Simulation summary

RPBE on r2SCAN geometries gives Si on Ir's site at the coherent twin boundary on (111) in Ir [Fm-3m] (remark: not checked against measurements) a segregation energy at the site closest to the fault plane (negative = bound) of -0.093 eV and a ΔE_seg (most favorable site near the fault, negative = segregation favored) of -0.099 eV.

DFT-r2SCAN gives Ge-site-doped SiGe (F-43m) with 3.7×10²⁰ P atoms per cm³ (1.56% of that sublattice) (ordered alloy, periodic array of neutral dopants, at the undoped r2SCAN lattice, no spin-orbit coupling) (remark: not checked against measurements) an ε_F − ε_c for the undoped host with a jellium background at matched electron concentration of 0.150 eV.

RPBE on rescaled r2SCAN geometries gives neutral V_W in ditungsten carbide [P3̄1m] (removed W referred to the pure element) (remark: not checked against measurements) a formation enthalpy of 1.39 eV.

ωB97M-V//r2SCAN+rVV10 gives the reaction O-SiH2(NEt2)* → O-SiH2(NHEt)* + CH2=CH2 (alkene elimination; following O-H* + SiH2(NEt2)2 → O-SiH2(NEt2)* + HNEt2; the grafted Si is bonded to one O of the surface) on α-cristobalite SiO2(101) with 4.9 single silanols per nm² (1.63 nm² cell) (remark: not checked against measurements) an activation energy of 2.30 eV and a reverse barrier height with respect to the products in their adsorbed state of 1.51 eV.

ωB97M-V/SMD//B3LYP-D4 predicts that the oxidation of the Si-Si linkage in SiH(SiH₃)₂-SiH₃ (a molecular model of silicon) in aqueous media with H₂O₂ as the oxidant (3 further explicit waters, etchant at 1 mol/L, multistep oxidation) (remark: this method missed its lab check) has a reactant-complex free energy at 25 °C, referenced to the free reactants of 27.0 kJ mol⁻¹, a free energy ΔG_int at 25 °C of the reaction intermediate prior to bond scission relative to the free reactants of 103.6 kJ mol⁻¹, a G_rel of TS2 (Si–O formation + Si–Si scission + O–O scission + H transfer, 25 °C, zero at isolated reactants) of 132.2 kJ mol⁻¹ and a free energy of the product complex with respect to the isolated reactants at 25 °C of -451.0 kJ mol⁻¹.

DFT-r2SCAN predicts that Nᵢ in tungsten [Im3̄m] (most stable site, N next to 6 W) has a net Bader charge of nitrogen of -1.61 e and a nitrogen atomic volume V from Bader partitioning of 8.3 Å^3.

DD-PBE0 predicts that one F atom replacing one O atom in amorphous In-Ga-Zn oxide (In:Ga:Zn atomic ratio 1:3:6) (mean over sites, Fermi level at the conduction band minimum, against ½F2 and ½O2) (remark: a learned potential made the glass; not checked against measurements) has a formation energy of the defect in the +1 charge state of -0.06 eV.

RPBE//r2SCAN+rVV10 predicts that the removal of one surface atom as SiI(g) on Si₀.₅Ge₀.₅(100)-(2×1) surface with one H on each dimer atom, after I has replaced 4.9 H per nm² (1.23 nm² cell) (remark: not checked against measurements; an upper bound; one random arrangement of the alloy) has a minimum removal energy over the sites sampled, any ligands coming from the surface of 3.88 eV.

ωB97M-V//ωB97X-D3(BJ) gives gaseous IrCl3(NH2) (name: amidotrichloroiridium) (remark: a ground state's spin is unsure) an energy of the relaxed anion relative to the anion at the neutral geometry of -0.39 eV.

ωB97M-V//PBE0-D3(BJ) predicts that the gas-phase reaction CF3CHCHC(CF3)O → CF2CHCHC(CF3)O + F (remark: not checked against measurements) has a reaction enthalpy at 298 K of 435.8 kJ mol⁻¹.

scalar-relativistic CCSD(T) predicts that the boron–lead neutral-atom pair in isolation (lowest electronic state found, spin-unrestricted) (remark: unlike r2SCAN's) has a 2M_S at R = 1.8 Å of 1.

DFT-r2SCAN predicts that the Hᵢ–Na_Zn complex in zincite (zinc oxide) (charge 0, Cs symmetry, local vibrational mode: the 4th highest of 4, mostly of atoms other than the defect's H, in a phonon gap) (remark: its lab check passed, but had no case like this) has a harmonic frequency shift on replacing the defect's hydrogen with deuterium of -6.1 1/cm, a H/D wavenumber ratio in the harmonic approximation on deuteration of the defect of 1.019 and a Δω_harm (¹⁶O → ¹⁸O at an O site 0.97 Å from the defect H) of -11.7 1/cm.